DFT results

* monoclinic KNaPd2S4 in C2/m, monoclinic: r2SCAN+rVV10 E_form -0.76 eV per atom
* cubic ThOsO4F4 in F-43m, cubic: DD-r2SCANH with spin-orbit coupling excess of the smallest direct bandgap over the fundamental bandgap at the DD-r2SCANH level 0.00 eV
* triclinic PdTeS in P-1, triclinic: r2SCAN+rVV10 E_form -0.25 eV per atom
* trigonal BaLa2ThO6 in P-3m1, trigonal: r2SCAN ρ_calc 7.30 g/cm^3, formation energy with respect to competing phases 14 meV atom⁻¹, cohesion energy 6.94 eV per atom
* triclinic Co4Sb5As3 in P1, triclinic: r2SCAN magnetic moment 0.00 μB per atom
* orthorhombic BaSrOI2 in Ima2, orthorhombic: r2SCAN mean atomic volume 34.4 Å^3/atom
* hexagonal BaGe2 (barium digermanide) in P6/mmm, hexagonal: r2SCAN magnetic moment 0.00 μB per atom
* orthorhombic HoAlO3 (holmium aluminate) in Pnma, orthorhombic: HSE06 (remark: 4f levels left out) calculated minimum direct band gap 7.69 eV